Simulation summary

melilite-type Ba$_2$FeGe$_2$O$_7$, neutral oxygen vacancy (next to 1 Ge), 48-atom cell | r²SCAN | total spin magnetic moment of the cell 16 Bohr magnetons | largest atomic spin magnetic moment 3.438 Bohr magnetons